Calculations on the etch step (*Si)2(*SiH)Si(NH2) + HF(g) → (*Si)(*SiH)SiF(NH2) + *SiH (HF breaking the Si-Si back bond) on dimerized Si(100)-(2×1) with one NH2 at the same end of every dimer in the row and one H at the opposite end (1.18 nm² cell) with transition-state theory on rev-vdW-DF2//r2SCAN+rVV10 (remark: r2SCAN+rVV10 missed its lab check on barriers) yield a decadic logarithm of the barrier-crossing frequency per vacant site in s⁻¹ from the gas at 1 Torr and 250 °C of -4.8, a decadic logarithm of the barrier-crossing frequency per vacant site in s⁻¹ from the gas at 1 Torr and 600 °C of -1.6, a log base 10 of the per-second reaction rate constant of the adsorbed species at 25 °C of -12.8, a log base 10 of the per-second reaction rate constant of the adsorbed species at 250 °C of -1.6 and a log base 10 of the per-second reaction rate constant of the adsorbed species at 600 °C of 4.5.
With transition-state theory on ωB97M-V//r2SCAN+rVV10, we obtain for the etch step (*O)3Si(OH) + COF2(g) → (*O)3SiF + COF(OH)(g) (COF2 replacing OH) on amorphous SiO2 with 4.1 OH per nm² (at a site where one Si atom starts bonded to O at 1.59, O at 1.61, O at 1.64, O at 1.65 Å, 1.45 nm² cell) (remark: r2SCAN+rVV10 missed its lab check on barriers; one patch of a glass that a learned potential made; one site of one small amorphous model; the surface is metastable, as it has a lower form) a common logarithm of the reaction frequency per free site in s⁻¹ at 25 °C, gas supplied at 1 Torr of -17.5, a common logarithm of the reaction frequency per free site in s⁻¹ at 250 °C, gas supplied at 1 Torr of -10.0, a common logarithm of the reaction frequency per free site in s⁻¹ at 600 °C, gas supplied at 1 Torr of -5.8, a log10 of the kinetic constant in s⁻¹ for the adsorbed molecule passing over the barrier at 25 °C of -13.4, a log10 of the kinetic constant in s⁻¹ for the adsorbed molecule passing over the barrier at 250 °C of -2.9 and a log10 of the kinetic constant in s⁻¹ for the adsorbed molecule passing over the barrier at 600 °C of 2.7.
With transition-state theory on rev-vdW-DF2//r2SCAN+rVV10, we obtain for the etch step (*Si)GeF3 + HF(g) → *SiH + GeF4(g) (HF breaking the last Ge-Si back bond; once the site has reacted with 2 F2) on Si0.5Ge0.5(100)-(2×1) with its dimer atoms each bearing one F (at a site where one Ge atom starts bonded to F at 1.70, F at 1.74, F at 1.75, Si at 2.38 Å, 1.22 nm² cell) (remark: r2SCAN+rVV10 missed its lab check on barriers; one random arrangement of the alloy) a common logarithm of the reaction frequency per free site in s⁻¹ at 25 °C, gas supplied at 1 Torr of -24.4, a common logarithm of the reaction frequency per free site in s⁻¹ at 250 °C, gas supplied at 1 Torr of -12.8, a common logarithm of the reaction frequency per free site in s⁻¹ at 600 °C, gas supplied at 1 Torr of -6.5, a log10 of the kinetic constant in s⁻¹ for the adsorbed molecule passing over the barrier at 25 °C of -18.3 and a log10 of the kinetic constant in s⁻¹ for the adsorbed molecule passing over the barrier at 250 °C of -5.1.